Calculated properties

Formula & Case & Functional & Remark & Result \\
\hline
non-crystalline Ga2O3 & Ga atom (bonded to 4 O; to 5 O without the defect; 2.37 Å from the defect) at an O vacancy (charge +2; the missing O was bonded to 4 Ga; nearest metals Ga at 2.1 Å, Ga at 2.1 Å, Ga at 2.3 Å, Ga at 2.4 Å and Ga at 3.1 Å) & r²SCAN & not checked against measurements; a learned potential made the glass; without the cell's charged background, about 0.2 eV higher per unit of positive charge; with the core hole its sign may differ & Ga 1s binding energy shift without final-state effects, relative to the Ga average in the defect-free film 0.64 eV; initial-state contribution to the Ga 1s binding energy shift, referenced to the same atom with no defect present 0.40 eV \\
CH3OH* dissociation to CH3O* + H* on I/Mo(321) with 6.3 I atoms/nm² & surface cell area 1.11 nm² & RPBE//rev-vdW-DF2 & the layer rearranges into a higher form than its reference, and a lower one may exist & activation barrier relative to the adsorbed reactant 0.82 eV; transition-state energy relative to the separately adsorbed products 1.81 eV; change in apparent activation energy relative to the clean surface, both measured from the gas phase 0.85 eV \\
six-coordinated surface site of ScF3(100) & reaction Sc* + 3 F* + 2 CH3OH(g) → Sc vacancy + ScF(OCH3)2(g) + 2 HF(g) at a top Sc atom (originally bonded to 6 F), 1.62 nm² surface cell & ωB97M-V//r2SCAN+rVV10 & r2SCAN+rVV10 missed its lab check on which materials etch; includes a rearrangement of the surface; the vacancy's form may be peculiar to r2SCAN+rVV10 & overall reaction energy per atom removed 5.61 eV \\
gaseous RhHCl & name: chlorohydridorhodium & binary-encounter-Bethe (BEB) theory on G0W0 levels//ωB97X-D3(BJ) & not checked against measurements & Maxwell-averaged electron ionisation rate coefficient ⟨σv⟩ at T_e = 2 eV 4.3e-16 m³/s; Maxwell-averaged electron ionisation rate coefficient ⟨σv⟩ at T_e = 3 eV 3.2e-15 m³/s; Maxwell-averaged electron ionisation rate coefficient ⟨σv⟩ at T_e = 5 eV 1.8e-14 m³/s; Maxwell-averaged electron ionisation rate coefficient ⟨σv⟩ at T_e = 10 eV 8.5e-14 m³/s \\
low-density amorphous structure of InGaZnO4 at 5.24 grams per cubic centimetre & O atom (neighbours Zn at 1.90 Å (which has 4 O), In at 2.03 Å (5 O), In at 2.12 Å (3 O); 3.9 Å from the defect) at an O vacancy holding one H (charge 0; as H on metal; the missing O was bonded to 2 Ga and 1 Zn; nearest metals Ga at 1.8 Å, Ga at 1.8 Å, In at 3.0 Å, Zn at 3.1 Å and Zn at 4.0 Å) & LAK on r2SCAN geometries & a learned potential made the glass; this form is never the stable one in HSE06 & site-projected s spin magnetisation (PAW sphere) 0.006 electrons; n_p↑ − n_p↓ within the atomic PAW sphere 0.056 electrons \\
reaction Ir(C2H4)2(acac)* → Ir(C2H4)2* + acac* on Ir(211) precovered with 2.2 Si per nm² & 1.82 nm² cell, acac: acetylacetonate & rev-vdW-DF2 & this method missed its lab check on clean surfaces' barriers; an adsorbed state may be short-lived & activation barrier relative to the adsorbed reactant 0.55 eV \\
gas-phase ligand exchange SiH2I2 + SiH2I2 → SiHI3 + SiH3I & - & PBE0-D3(BJ)//ωB97X-D3(BJ) & not checked against measurements & enthalpy of reaction at 298 K 0.8 kJ/mol \\
[WO2(C2H4NO2)(OH)2]⁻ + C2H5NO2 = [WO3(C2H4NO2)(C2H5NO2)]⁻ + H2O (aqueous) & ligand, in any protonation state: glycinate & PBE0-D3(BJ)/SMD//B3LYP-D4 with 12 explicit outer waters & not checked against measurements, and ωB97M-V/SMD's mean absolute error on binding constants is 2.5 log units & log K at 25 °C -0.2 \\